Formula; Space group; System; Method; Remark; Result
La3Pt4; R-3, rhombohedral; Lu dopant on a La site, 1 of 12 replaced; DFT-PBEsol; -; substitution energy -0.10 eV
V5Cr3; -; (110) thin film, t ≈ 8 Å, outermost Cr atoms replaced with Fe; DFT-PBEsol; -; work function φ 4.57 eV
η-carbide-type Ti4Ni2O; -; Sn dopant on a Ti site (16-fold site), 1 of 16 replaced; DFT-HSE06; -; "density of states N(E) averaged over approximately E_F ± 0.4 eV 0.305 states/eV per atom; spin polarization around the Fermi energy 23.10 %; total spin magnetic moment of the cell 12.76 μB; largest single-site spin moment (m_max) 0.620 μB"
La3PdSn3Ge2; P31m, trigonal; neutral Pd antisite on the Ge site, periodic cell with 27 atoms; DFT-PBEsol; -; density of states N(E) averaged over approximately E_F ± 0.4 eV 0.580 states/eV per atom
Pt2PdIn4; R-3m, rhombohedral; (10-11) slab, 7.2 Å slab; DFT-HSE06; doubtful: the k-mesh, or the interpolation on it, may be too coarse; density of states N(E) averaged over approximately E_F ± 0.2 eV 0.355 states/eV per atom
Ta3B2; P4/mbm, tetragonal; Ti dopant on a Ta site (12-fold site), 1 of 18 replaced; rMS-RPBEl; doubtful: it includes the strain energy of another functional's geometry; substitution energy -0.08 eV
Co2PtNi2; C2/m, monoclinic; (001) slab, 12.1 Å slab; DFT-r2SCAN; -; work function φ 4.22 eV
NaCrSe2; R3m, rhombohedral; -; SevenNet-0 (machine-learned potential); -; bulk modulus B_0 47 GPa